Within HSE, platinum replacing carbon in Si₂CN₄ (#41) is found to have a nearest-neighbor Pt-N distance (charge state -2) of 1.79 Å, a distance of the Pt atom from the lattice site, charge -2 of 0.58 Å, a nearest-neighbor Pt-N distance (charge state -3) of 1.94 Å, a distance of the Pt atom from the lattice site, charge -3 of 0.80 Å, a nearest-neighbor Pt-N distance (charge state -4) of 1.99 Å and a distance of the Pt atom from the lattice site, charge -4 of 1.22 Å.